[PBE+D3(BJ)] Se [P3121], +1.5% biaxial strain in the (0001) plane: lattice constant a = 4.127 Å, lattice constant c = 5.090 Å, density = 5.240 g/cm³, mean distance to the nearest neighbour = 2.434 Å, shortest distance from Se to its first shell of neighbours = 2.434 Å, longest distance from Se to its first shell of neighbours = 2.434 Å; vs expt.: unstrained Se (hexagonal (metallic), P3121): density = 4.79 g/cm³; unstrained Se (hexagonal, P3121): a = 4.366, c = 4.959 Å (298 K)
[GGA-PBEsol] orthorhombic ordered In0.5Ga0.5As0.5Sb0.5 [Pmm2], biaxially strained by -0.75% in the (001) plane: lattice constant a = 4.258 Å, lattice constant b = 4.292 Å, lattice constant c = 6.162 Å, density = 5.622 g/cm³, mean distance to the nearest neighbour = 2.576 Å, shortest distance from As to its first shell of neighbours = 2.521 Å
[LDA] monoclinic CNZr2 [C2/m]: lattice constant a = 12.20 Å, lattice constant b = 3.207 Å, lattice constant c = 7.767 Å, density = 7.161 g/cm³, mean distance to the nearest neighbour = 2.269 Å, β of the conventional cell = 107.4 °
[GGA-PBE] orthorhombic Hf3N5TiV [Imm2], under uniaxial strain of +2% in the [010] direction (remark: doubtful): lattice constant a = 3.122 Å, lattice constant b = 4.512 Å, lattice constant c = 15.54 Å, density = 10.69 g/cm³, mean distance to the nearest neighbour = 2.185 Å, shortest distance from Hf to its first shell of neighbours = 2.175 Å
[GGA-PBE] orthorhombic NbO5Ta [Pmm2], biaxially strained by -2% in the (100) plane: lattice constant a = 3.914 Å, lattice constant b = 12.80 Å, lattice constant c = 3.873 Å, density = 6.055 g/cm³, mean distance to the nearest neighbour = 1.898 Å, shortest distance from Nb to its first shell of neighbours = 1.803 Å
[GGA-PBEsol] zinc blende CdSe: lattice constant a = 6.090 Å, density = 5.629 g/cm³, mean distance to the nearest neighbour = 2.637 Å; vs expt.: a = 6.08 Å (zincblende, 300 K), density = 5.74 g/cm³ (zincblende, 300 K)
[GGA-PBE] Sr2BiAsO6 [I4/m], -3% biaxial strain in the (001) plane: lattice constant a = 5.619 Å, lattice constant c = 8.587 Å, density = 6.800 g/cm³, mean distance to the nearest neighbour = 2.057 Å, shortest distance from O to its first shell of neighbours = 1.844 Å, longest distance from O to its first shell of neighbours = 1.940 Å
[GGA-PBE] monoclinic Cd3In2O8Si [Cm], biaxially strained by +1% in the (100) plane: lattice constant a = 18.00 Å, lattice constant b = 3.385 Å, lattice constant c = 6.434 Å, density = 6.170 g/cm³, mean distance to the nearest neighbour = 2.022 Å, shortest distance from In to its first shell of neighbours = 2.154 Å
[GGA-PBEsol] monoclinic ordered GaP0.25As0.25Sb0.5 [Cm], biaxially strained by +1.6% in the (001) plane: lattice constant a = 13.85 Å, lattice constant b = 4.193 Å, lattice constant c = 7.076 Å, density = 5.170 g/cm³, mean distance to the nearest neighbour = 2.477 Å, shortest distance from As to its first shell of neighbours = 2.475 Å
[GGA-PBE] orthorhombic Co3Mo3Ta2 [Amm2], at 10 gigapascals: lattice constant a = 4.327 Å, lattice constant b = 5.157 Å, lattice constant c = 10.01 Å, density = 12.29 g/cm³, mean distance to the nearest neighbour = 2.554 Å, shortest distance from Co to its first shell of neighbours = 2.543 Å
[GGA-PBEsol] monoclinic AgGa2NaS4 [C2/m], at 1 gigapascals: lattice constant a = 14.25 Å, lattice constant b = 3.539 Å, lattice constant c = 6.100 Å, density = 4.706 g/cm³, mean distance to the nearest neighbour = 2.518 Å, mean distance from the Ga site to its 6 nearest neighbours = 2.459 Å
[GGA-PBE] tetragonal O2Te [P43212], biaxially strained by +0.8% in the (001) plane: lattice constant a = 5.016 Å, lattice constant c = 7.611 Å, density = 5.537 g/cm³, mean distance to the nearest neighbour = 1.911 Å, shortest distance from O to its first shell of neighbours = 1.911 Å, longest distance from O to its first shell of neighbours = 1.911 Å; vs expt.: unstrained O2Te (tetragonal 422, P41212): density = 5990 kg/m³, or 5.99 g/cm³; unstrained O2Te (α (paratellurite), P41212): a = 4.812, c = 7.616 Å (Guinier X-ray powder diffraction)
[GGA-PBE] cubic As4Ge3 [P-43m]: lattice constant a = 5.523 Å, density = 5.101 g/cm³, mean distance to the nearest neighbour = 2.508 Å
[GGA-PBE] In2GaNAs2 [P3m1], at 6 GPa: lattice constant a = 3.867 Å, lattice constant c = 9.921 Å, density = 5.988 g/cm³, mean distance to the nearest neighbour = 2.341 Å, shortest distance from Ga to its first shell of neighbours = 2.270 Å, longest distance from Ga to its first shell of neighbours = 2.429 Å
[GGA-PBE] trigonal ordered Mg0.5Cd0.25Zn0.25O [P3m1], ordered P3m1 structure with 40% unlike-atom pairs: lattice constant a = 3.362 Å, lattice constant c = 10.92 Å, density = 4.510 g/cm³, mean distance to the nearest neighbour = 2.013 Å
[GGA-PBE] tetragonal Cr2O6RbY [P4/mmm], non-spin-polarized: lattice constant a = 3.828 Å, lattice constant c = 7.484 Å, density = 5.668 g/cm³, mean distance to the nearest neighbour = 2.038 Å